Bi1 O6 V3 in Pna21
functional: r2SCAN+U+rVV10
maximum local moment m_max: 1.50 μB
magnetization: 0.00 T
lowest energy among non-FM spin configurations, referenced to FM: -10 meV per magnetic atom

Hf4CrC3P2 in P-3m1
functional: r2SCAN
maximum local moment m_max: 2.44 μB
magnetization: 0.00 T
absolute DOS spin polarization at E_F: 0.00 %
lowest energy among non-FM spin configurations, referenced to FM: -168 meV per magnetic atom

As6 Hf3 Mo1 in Pmc21
functional: r2SCAN+rVV10
remark: the magnetic order is undecided
maximum local moment m_max: 0.25 μB
magnetization: 0.00 T
absolute DOS spin polarization at E_F: 0.00 %
lowest energy among non-FM spin configurations, referenced to FM: -1 meV per magnetic atom

Cr1 H6 V2 in Immm
functional: PBEsol
maximum local moment m_max: 1.04 μB
magnetization: 0.00 T
absolute DOS spin polarization at E_F: 0.00 %
lowest energy among non-FM spin configurations, referenced to FM: -43 meV per magnetic atom

Au1 Cu1 Ni2 Pd4 in P4/mmm
functional: r2SCAN
maximum local moment m_max: 0.93 μB
magnetization: 0.27 T
absolute DOS spin polarization at E_F: 59 %
lowest energy among non-FM spin configurations, referenced to FM: 8 meV per magnetic atom

zinc-blende CoO in F-43m
functional: r2SCAN
maximum local moment m_max: 2.28 μB
magnetization: 0.00 T
lowest energy among non-FM spin configurations, referenced to FM: -140 meV per magnetic atom
measured: CoO (NaCl type, Fm-3m): ordered moment 3.8 μB (for Co, extrapolated to 0 K)

Al1 As3 Mn3 in P63mc
functional: r2SCAN+rVV10
maximum local moment m_max: 4.29 μB
magnetization: 0.00 T
absolute DOS spin polarization at E_F: 0.00 %
lowest energy among non-FM spin configurations, referenced to FM: -272 meV per magnetic atom

Br1 H1 Mn2 Te1 in I4mm
functional: r2SCAN+rVV10
maximum local moment m_max: 3.76 μB
magnetization: 0.00 T
lowest energy among non-FM spin configurations, referenced to FM: -314.5 meV per magnetic atom

C1 Y5 in R-3m
functional: r2SCAN
remark: the magnetic order is undecided
maximum local moment m_max: 0.42 μB
magnetization: 0.11 T
absolute DOS spin polarization at E_F: 12 %
lowest energy among non-FM spin configurations, referenced to FM: -2 meV per magnetic atom

Au1 F3 Mn1 in P1
functional: r2SCAN+U
remark: the magnetic order is undecided
maximum local moment m_max: 4.00 μB
magnetization: 0.68 T
absolute DOS spin polarization at E_F: 16 %
lowest energy among non-FM spin configurations, referenced to FM: 0.0 meV per magnetic atom

CrMoF7 in P-1
functional: r2SCAN+U+rVV10
remark: the magnetic order is undecided
maximum local moment m_max: 2.40 μB
magnetization: 0.05 T
lowest energy among non-FM spin configurations, referenced to FM: -6 meV per magnetic atom

Ag2 Ba2 La1 in Pmma
functional: r2SCAN
remark: the magnetic order is undecided
maximum local moment m_max: 0.26 μB
magnetization: 0.00 T
absolute DOS spin polarization at E_F: 1 %

Cu2 O5 Si1 in P-1
functional: r2SCAN
maximum local moment m_max: 0.58 μB
magnetization: 0.06 T
absolute DOS spin polarization at E_F: 99 %
lowest energy among non-FM spin configurations, referenced to FM: 5 meV per magnetic atom

Ge1 O6 Ru1 Ti1 in Pc
functional: r2SCAN
maximum local moment m_max: 0.89 μB
magnetization: 0.00 T

Ba1 F6 Sr1 Ti1 in C2/m
functional: r2SCAN+U
maximum local moment m_max: 1.35 μB
magnetization: 0.00 T
lowest energy among non-FM spin configurations, referenced to FM: -15 meV per magnetic atom

Al1 B1 Mn1 O5 in P4/nmm
functional: r2SCAN+U
maximum local moment m_max: 2.20 μB
magnetization: 0.00 T
lowest energy among non-FM spin configurations, referenced to FM: -8 meV per magnetic atom